{"compound": "2H-AlN", "system": "nitrogen-site carbon neighboring aluminum-site zinc, charge -1, spin 1/2, about C3v symmetry, nucleus: C with 3 Al at 1.91 Å and 1 Zn at 2.12 Å, part of the defect and with the most spin", "method": "r²SCAN on HSE06 geometries", "site spin magnetisation (Voronoi-cell integration) [electrons]": 0.579}
{"compound": "zinc-blende GaAs", "space_group": "F-43m", "system": "Sn on Ga's site next to a vacancy of As, net spin 1 μB at charge +1 and 0 μB at charge 0, in a metastable form at charge +1", "method": "HSE", "remark": "one charge is never the lowest (negative U); such energies were too low in their lab check", "Eem^vert (e⁻ capture, initial q = +1) [eV]": 0.39, "vertical photoionization energy for electron emission from charge state 0 [eV]": 1.30, "vertical hole photoionization energy of the defect in charge state +1 [eV]": 0.96}
{"compound": "CO_ad → Cad + O_ad on Si/Ti-terminated Ti5Si3(0001)", "method": "harmonic transition-state theory on optB88-vdW//rev-vdW-DF2", "remark": "the same calculation in rev-vdW-DF2 missed its lab check on barriers; the program warned about an electronic state; an adsorbed atom has sunk below the surface", "log₁₀(k_−1/s⁻¹), reverse step, per site with θ = 1 for each reacting adsorbate, T = 300 °C": -39.3}
{"compound": "α-Al2O3(0001) slab with a fluorinated surface holding 15.3 F per nm²", "system": "ligand transfer F* + B(CH3)3 → CH3* + BF(CH3)2, which hands CH3 to a top Al atom (originally bonded to 3 O and 3 F), cell area 1.37 nm²", "method": "RPBE//r²SCAN+rVV10", "remark": "r2SCAN+rVV10 missed its lab check on barriers; a surface atom is also pulled from its site", "energy barrier from the adsorbed state [eV]": 2.18, "TS energy relative to separated reactants [eV]": 2.40, "reverse reaction barrier with the products still adsorbed [eV]": 0.55}
{"compound": "HfSiO4", "space_group": "I41/amd", "system": "Y on Hf's site next to interstitial H, charge +1, spin 1/2, about C1 symmetry, nucleus: Hf with 8 O at 2.05 to 2.30 Å, 2.18 Å from the atom with the most spin", "method": "HSE", "site spin magnetisation (Voronoi-cell integration) [electrons]": -0.013, "p-projected spin magnetization within the atom's PAW sphere [electrons]": -0.001, "integrated d spin density inside the atomic PAW sphere [electrons]": -0.012}
{"compound": "bare monoclinic HfO2(001)", "system": "surface Hf atom (bonded to 6 O, and to Cl of the adsorbate; 1.1 Å below the adsorbate-free surface's top heavy atom) beside reacted AlCl3 (split into AlCl2 (on Hf and O) and Cl (on Hf)), coverage 0.95 per nm²", "method": "r²SCAN ΔSCF on r²SCAN+rVV10 geometries", "remark": "its lab check passed, but had no case like this; the surface is metastable, as it has a lower form; other products may be lower; less sure for a transition metal in a compound", "binding energy offset of the hafnium 4f7/2 photoemission peak from the substrate's own peak [eV]": 0.15, "Hf 4f7/2 core-level shift excluding final-state screening, relative to the same line of the substrate [eV]": 0.05, "final-state contribution to the Hf 4f7/2 core-level shift relative to the substrate peak [eV]": 0.10}
{"compound": "gas-phase protolysis MoCp2Cl2 + N2H4 → Mo(NH2NH)CpCl2 + CpH", "method": "PW6B95-D3(BJ)//ωB97X-D3(BJ)", "remark": "the same calculation in ωB97M-V missed its lab check on transition metals' reaction enthalpies", "reaction enthalpy ΔHr (298 K) [kJ/mol]": 40.4}
{"compound": "amorphous In-Ga oxide (In:Ga = 1:2)", "system": "Ga atom (bonded to 4 O; 3.75 Å from the defect) at interstitial H (charge +1; as a hydroxyl; nearest metals Ga at 2.4 Å, Ga at 2.5 Å, In at 2.6 Å, Ga at 2.9 Å and In at 3.3 Å)", "method": "HSE06 on r²SCAN geometries", "remark": "such values missed their lab check; a learned potential made the glass; includes a lasting rearrangement of the glass", "⁷¹Ga NMR quadrupolar coupling parameter C_Q [MHz]": -30.2}
{"compound": "amorphous In-Zn mixed oxide with a molar In-to-Zn ratio of 1:3", "system": "O atom (bonded to 3 In and 1 Zn; 3.77 Å from the defect) at an O vacancy (charge +2; the missing O was bonded to 2 In and 2 Zn; nearest metals In at 2.4 Å, In at 2.5 Å, Zn at 2.5 Å, Zn at 2.9 Å and Zn at 2.9 Å)", "method": "HSE06 on r²SCAN geometries", "remark": "such values missed their lab check; a learned potential made the glass", "C_Q (e²qQ/h) of ¹⁷O [MHz]": 3.52}
{"compound": "reaction of HF2⁻ with the SiGe oxide model cluster Ge(OH)3-OSiH3 in water that breaks the Ge–O bond", "system": "+1 explicit H2O, [etchant] = 1 M, associative route", "method": "PBE0-D3(BJ)/SMD//B3LYP-D4", "remark": "this method missed its lab check; with so few waters the separated reactants lie too high, so the etchant seems too reactive", "Gibbs free energy of the reactant complex relative to the separated reactants at 25 °C [kJ/mol]": 8.6, "G(TS1) − G(separated reactants) for Ge–F formation at 25 °C [kJ/mol]": 21.4, "ΔG(separated reactants → intermediate adduct) at 25 °C [kJ/mol]": 11.1, "Gibbs free energy of TS2 (Ge–O bond cleavage with H transfer) relative to the separated reactants at 25 °C [kJ/mol]": 27.3, "ΔG of the product complex vs. separated reactants (25 °C) [kJ/mol]": -1.4}
{"compound": "pristine RuAl(110)", "system": "ordered monolayer of the amine C18H39N (R-NH2 → RNH2*, R = octadecyl), 3.19 molecules/nm², 2 per cell", "method": "rev-vdW-DF2", "remark": "this kind of calculation missed its lab check; r2SCAN+rVV10's magnetism here may be an artefact; such changes were mostly too negative", "ΔWF upon coating [eV]": -2.32}
{"compound": "the aqueous cleavage of the Si-C bond of Si(CH3)(OH)2-CH3 (a cluster model of a low-k organosilicate) by HF", "system": "3 further explicit waters, etchant at 1 mol/L, an alternative to the lowest path found, dissociative path", "method": "DLPNO-CCSD(T)/CBS//B3LYP-D4 plus ωB97M-V/SMD solvation", "remark": "this method missed its lab check; rough, as a constrained structure stands in for a saddle", "Gibbs free energy barrier at 25 °C (largest rise from the reactants or any preceding minimum) [kJ/mol]": 178.7}
{"compound": "Ir growth on Ir(211) by thermal ALD with alternating Ir(C2H4)2Cp and NH3 pulses", "system": "doses: 10 Pa for 2 s then 100 Pa for 10 s, with 5 s purges", "method": "a mean-field microkinetic model on r²SCAN+rVV10//rev-vdW-DF2 (worse than guessing on published processes)", "remark": "this model missed its lab check; every site acts as a step edge in the model; the precursor already loosens a ligand as it lands; the model has no sink for the precursor's carbon, so any that stays limits growth; self-limited growth", "net Ir deposition per ALD cycle at 400 °C [atoms/nm²]": 2.6}
{"compound": "the aqueous oxidation of the Ge-Ge bond of GeH(GeH3)2-GeH3 (a cluster model of germanium) by H2O2 with HCl", "system": "3 further explicit waters, etchant at 1 mol/L, its parts already together, one-step oxidation", "method": "r²SCAN-D4/SMD//B3LYP-D4", "remark": "this method missed its lab check; the change with temperature is unreliable; ωB97M-V's barriers for Ge and SiGe are far above those from measured etch rates", "base-10 logarithm of the per-bond Eyring rate in s⁻¹ at 80 °C and a pre-associated etchant concentration of 1 mol L⁻¹": -2.7}
{"compound": "Si-I", "system": "substitutional gold neighboring substitutional bismuth, total magnetic moment 3 μB for q = +1 and 2 μB for q = 0, metastable configuration at q = 0", "method": "HISS", "remark": "the spin is unsure; this method missed its lab check", "charge-state transition level (0/+) referenced to the VBM [eV]": 0.38, "charge-state transition level (0/+) under the CBM [eV]": 1.04}
{"compound": "amorphous SiO2 slab bearing 4.1 OH per square nanometer of surface", "system": "band of the antisymmetric C-H stretch of CH3 bonded to N (the lower in wavenumber of 2 such; 2 modes per cell) at the reacting site before the step O-H* + (O)2Hf(C5H5)(NMe2)* → (O)3Hf(C5H5)* + HNMe2 (earlier: HfCp(NMe2)3 binds at O-H and loses NMe2 as HNMe2, then the grafted group loses NMe2 as HNMe2 to another O-H), simulation cell of 1.5 nm²", "method": "rev-vdW-DF2", "remark": "one small patch, and a learned potential made the glass", "mean length of the bonds involved in the stretch [Å]": 1.108}
{"compound": "amorphous-phase Ga2O3", "system": "O atom (bonded to 3 Ga; 2.59 Å from the defect) at an O vacancy holding one H (charge -1; as H on metal; the missing O was bonded to 3 Ga; nearest metals Ga at 1.5 Å, Ga at 1.8 Å, Ga at 2.2 Å, Ga at 3.3 Å and Ga at 3.4 Å)", "method": "LAK on r²SCAN geometries", "remark": "such values missed their lab check; a learned potential made the glass; metals trap two of the electrons", "C_Q (e²qQ/h) of ¹⁷O [MHz]": 5.41}
{"compound": "cassiterite (SnO2)", "system": "tin-site calcium, charge 0, spin 1, about C2v symmetry, nucleus: Sn with 6 O at 2.04 to 2.07 Å, 4.73 Å from the atom with the most spin, mean of 4 alike", "method": "r²SCAN on HSE06 geometries", "remark": "the isotropic part lacks core polarization", "a_iso(¹¹⁹Sn) [MHz]": 14.7, "axial component b of the tin-119 hyperfine tensor (A∥ = A_iso + 2b) [MHz]": -0.35}
{"compound": "monoclinic ZrO2", "system": "oxygen-site carbon neighboring zirconium-site scandium, charge +1, spin 1, on the O site with 3 Zr at a mean 2.09 Å, about C1 symmetry, nucleus: Sc with 6 O at 2.03 to 2.22 Å and 1 C at 2.37 Å, part of the defect, 2.37 Å from the atom with the most spin", "method": "r²SCAN on HSE06 geometries", "remark": "transition-metal guests' couplings missed their lab check", "isotropic ⁴⁵Sc hyperfine coupling constant A_iso [MHz]": -3.94, "b(⁴⁵Sc) (where A∥ = a + 2b) [MHz]": 5.81}
{"compound": "amorphous In-Zn mixed oxide with a molar In-to-Zn ratio of 2:1", "system": "In atom (bonded to 6 O at 2.06 to 2.40 Å), melt-quench model no. 5, without defects", "method": "HSE06 on r²SCAN geometries", "remark": "such values missed their lab check, which had only other elements; a learned potential made the glass; the sign means little, as η is near 1", "¹¹⁵In nuclear quadrupole coupling constant (C_Q) [MHz]": -241}
{"compound": "wurtzite ZnO", "space_group": "P63mc", "system": "Ag on Zn's site next to Si on Zn's site, charge +2, spin 1/2, about C1 symmetry, nucleus: Zn with 4 O at 1.94 to 2.13 Å, 3.39 Å from the atom with the most spin", "method": "r²SCAN on HSE06 geometries", "remark": "the isotropic part lacks core polarization", "isotropic hyperfine coupling constant of ⁶⁷Zn [MHz]": -9.07, "⁶⁷Zn dipolar hyperfine coupling T (A∥ = a_iso + 2T) [MHz]": -1.29}
{"compound": "reaction Co(EtCp)2(g) + 2 SiH3N(CH3)2(g) → CoSi2(s) + 2 cyclo[C(CCH2)CHCHCHCH](g) + 2 CH3NCH2(g) + 7 H2(g)", "method": "r²SCAN+rVV10//rev-vdW-DF2", "remark": "this method missed its lab check, putting depositions too far uphill", "reaction energy without zero-point or thermal corrections [eV]": 8.16, "free energy of reaction, ΔGr, at 200 °C and a partial pressure of 1 bar for each gas [eV]": 1.95, "free energy of reaction, ΔGr, at 300 °C and a partial pressure of 1 bar for each gas [eV]": 0.91, "free energy of reaction, ΔGr, at 400 °C and a partial pressure of 1 bar for each gas [eV]": -0.14}
{"compound": "OH/H-terminated Ge(100)-(2×1), one of each per dimer, with all OH groups on the same side of the dimer row", "system": "reaction O-H* + Si2Cl6 → O-Si(SiCl3)Cl2* + HCl (first ligand exchange; SiCl3 = trichlorosilyl), surface supercell of 1.28 nm²", "method": "transition-state theory on r²SCAN+rVV10", "remark": "this method missed its lab check on barriers; a barrierless path may exist; a lower path may exist", "log10 of the reaction rate per free site in s⁻¹ from the gas at 1 Torr and 200 °C": 3.7, "log10 of the reaction rate per free site in s⁻¹ from the gas at 1 Torr and 300 °C": 3.0, "log10 of the reaction rate per free site in s⁻¹ from the gas at 1 Torr and 400 °C": 2.5, "log10 k (s⁻¹) for barrier crossing from the adsorbed state, 100 °C": 8.4, "log10 k (s⁻¹) for barrier crossing from the adsorbed state, 200 °C": 9.2, "log10 k (s⁻¹) for barrier crossing from the adsorbed state, 300 °C": 9.7}
{"compound": "bixbyite In2O3", "space_group": "Ia-3, no. 206", "system": "hydrogen in an interstitial position neighboring the oxygen self-interstitial, total magnetic moment 0 μB for q = +1 and 1 μB for q = 0, metastable configuration at q = +1", "method": "DD-r²SCAN", "remark": "a lower electronic state was found; one charge is never the lowest (negative U); one vibration describes it poorly; the host also self-traps holes; such barriers missed their lab check, and real ones can be far lower", "classical thermal barrier for hole capture from the 1D configuration-coordinate model, starting charge state 0 [eV]": 0.28}